Calculated properties

With ωB97M-V//ωB97X-D3(BJ), we obtain for the gas-phase dissociative ionization e⁻ + Hf(OMe) → Hf + OCH3⁺ (rearranged) + 2 e⁻ (remark: not checked against measurements; an atom's spin-orbit lowering may be too small) a thermochemical threshold at 0 K of 12.32 eV.
Calculations on the gas-phase dissociative electron attachment e⁻ + Sn(NMe2)2 → Sn(NMe2) + NMe2⁻ with B2GP-PLYP-D3(BJ)//ωB97X-D3(BJ) (remark: not checked against measurements) yield a thermochemical threshold at 0 K of 2.11 eV.
With B2GP-PLYP-D3(BJ)//ωB97X-D3(BJ), we obtain for Cl⁺ fragment ion production via e⁻ + Ta(SiH3)Cl4 → Ta(SiH3)Cl3 + Cl⁺ + 2e⁻ in the gas phase (remark: not checked against measurements) a thermochemical threshold at 0 K of 16.86 eV.
Calculations on the gas-phase ion-pair formation e⁻ + Mo(CO)4(PMe3) → Mo(CO)3(PMe3)⁻ + CO⁺ + e⁻ with ωB97M-V//ωB97X-D3(BJ) (remark: not checked against measurements) yield a thermochemical threshold at 0 K of 14.89 eV.
Calculations on the gas-phase dissociative electron attachment e⁻ + ZrCl(OH)2 → ZrCl(OH) + OH⁻ with CCSD(T)//ωB97X-D3(BJ) (remark: not checked against measurements; a ground state's spin is unsure) yield a thermochemical threshold at 0 K of 3.99 eV.
Calculations on the gas-phase dissociative electron attachment e⁻ + La(iPr-fmd) → La⁻ + iPr-fmd (iPr-fmd: N,N'-diisopropylformamidinato) with r²SCAN-D4//ωB97X-D3(BJ) (remark: not checked against measurements; a ground state's spin is unsure; an atom's spin-orbit lowering may be too small) yield a thermochemical threshold at 0 K of 3.52 eV.
With r²SCAN-D4//ωB97X-D3(BJ), we obtain for the gas-phase dissociative electron attachment e⁻ + ZnMe(OH) → Zn(OH) + CH3⁻ (remark: not checked against measurements) a thermochemical threshold at 0 K of 3.16 eV.
With B2GP-PLYP-D3(BJ)//ωB97X-D3(BJ), we obtain for the gas-phase dissociative electron attachment e⁻ + TiF3(NH2) → TiF2(NH2)⁻ + F (remark: not checked against measurements; a ground state's spin is unsure) a thermochemical threshold at 0 K of 5.39 eV.
With r²SCAN-D4//ωB97X-D3(BJ), we obtain for the gas-phase EI fragmentation pathway TaCl4(NSi2H6) + e⁻ → [TaCl4]⁺ + NSi2H6 + 2e⁻ (remark: not checked against measurements) a thermochemical threshold at 0 K of 10.79 eV.
With B2GP-PLYP-D3(BJ)//ωB97X-D3(BJ), we obtain for the gas-phase dissociative electron attachment e⁻ + SiMe(NCO) → Si(NCO) + CH3⁻ (remark: not checked against measurements) a thermochemical threshold at 0 K of 3.09 eV.
With CCSD(T)//ωB97X-D3(BJ), we obtain for electron-attachment-induced dissociation of gaseous InO into In⁻ and a neutral oxygen atom (remark: not checked against measurements; an atom's spin-orbit lowering may be too small) a thermochemical threshold at 0 K of 2.99 eV.
Calculations on the gas-phase ion-pair formation e⁻ + SnF2Cl → SnF2⁺ + Cl⁻ + e⁻ with B2GP-PLYP-D3(BJ)//ωB97X-D3(BJ) (remark: not checked against measurements) yield a thermochemical threshold at 0 K of 9.08 eV.